First-principles data

Task: estimate the HSE06 on r²SCAN geometries result for an In atom (bonded to 6 O at 2.04 to 2.48 Å) in amorphous In-Ga oxide (In:Ga = 2:1) (defect-free, quenched sample 8) (remark: such values missed their lab check, which had only other elements; a learned potential made the glass).
Answer: ¹¹⁵In NMR quadrupolar coupling parameter C_Q -196 MHz

Q: What does HSE06 on r²SCAN geometries give for an In atom (bonded to 6 O; 3.25 Å from the defect) at an O vacancy holding two H (charge 0; as two H on metals; the missing O was bonded to 3 In; nearest metals In at 2.0 Å, In at 2.1 Å, In at 2.2 Å, In at 3.3 Å and Zn at 3.3 Å) in amorphous indium-zinc oxide (5:1 In:Zn) (remark: such values missed their lab check, which had only other elements; a learned potential made the glass)?
A: The ¹¹⁵In NMR quadrupolar coupling parameter C_Q is -296 MHz.

Q: What does DFT (r2SCAN) give for an In atom (bonded to 5 O; 3.01 Å from the defect) at interstitial H (charge -1; as a hydroxyl; nearest metals Ga at 2.4 Å, In at 2.8 Å, In at 3.0 Å, In at 3.2 Å and Ga at 3.2 Å) in amorphous In-Ga-Zn oxide (In:Ga:Zn = 3:2:1) (remark: such values missed their lab check, which had only other elements; a learned potential made the glass; it may ionize in a larger cell; metals trap two of the electrons, and in HSE06 such forms are almost never as stable as charge +1; includes a lasting rearrangement of the glass)?
A: The ¹¹⁵In NMR quadrupolar coupling parameter C_Q is 100 MHz and the quadrupolar asymmetry parameter ηQ is 0.17.

Q: What does HSE06 on r²SCAN geometries give for an In atom (bonded to 6 O at 2.11 to 2.29 Å) (the lower in coupling of 2 such) in amorphous In-Ga oxide (In:Ga = 3:1) (defect-free, quenched sample 5) (remark: such values missed their lab check, which had only other elements; a learned potential made the glass)?
A: The ¹¹⁵In NMR quadrupolar coupling parameter C_Q is 122 MHz.